DFT results

formula	space group	case	theory	remark	work function Φ [eV]
ReMoS3Se	Cm	nanosheet, layer count 3	HSE06+D3(BJ)	doubtful	4.25
Pt7Ni2	P-31m	(11-20) surface, 7.1 Å film	DFT (PBEsol)	-	5.60